DFT results

| Crystal | Symmetry | Case | Functional | Remark | Result |
|---|---|---|---|---|---|
| zinc-blende GaP | F-43m | S on P's site next to a vacancy of P | hybrid DFT (HSE06) | S_P–v_P can rearrange into a lower defect; shallow levels aren't counted | highest stable charge state q_max 2 e |
| Sr2MgGe2O7 melilite | - | substitutional Sb impurity at the Ge site | hybrid DFT (HSE06) | - | transition level ε(1+/0) measured from the VBM 3.59 eV; transition level ε(1+/0) measured down from the CBM 1.90 eV; transition level ε(0/1-) measured from the VBM 3.97 eV; transition level ε(0/1-) measured down from the CBM 1.52 eV |
| CdI2-type HfS2 | - | S self-interstitial, Δμ at the growth limit of lowest defect ΔHf | r2SCAN+rVV10 with HSE06 band edges | - | charge-state +2 formation energy (EF at the VB maximum) 1.41 eV; charge-state +1 formation energy (EF at the VB maximum) 1.47 eV; charge-state 0 formation energy (EF at the VB maximum) 1.64 eV; charge-state -1 formation energy (EF at the VB maximum) 4.34 eV; charge-state -2 formation energy (EF at the VB maximum) 5.68 eV |
| Co7NiSi16 | Fm-3m | dilute In solute | DFT (r2SCAN) | it replaces Si | solution energy E_sol at solute saturation 1.72 eV; volume change 10.6 Å³ per solute atom |